DFT results

orthorhombic EuCN2 (space group Pnma)
functional: r²SCAN
net magnetic moment μ: 1.8 Bohr magnetons per atom

orthorhombic Cs2NaNbSn5 (space group Cmcm)
functional: PBE
net magnetic moment μ: 0.0 Bohr magnetons per atom

Ce2Ti3Si4 (space group P21/c)
functional: PBE
net magnetic moment μ: 0.0 Bohr magnetons per atom

monoclinic CaLu3HfN5 (space group Cm)
functional: r²SCAN
net magnetic moment μ: 0.0 Bohr magnetons per atom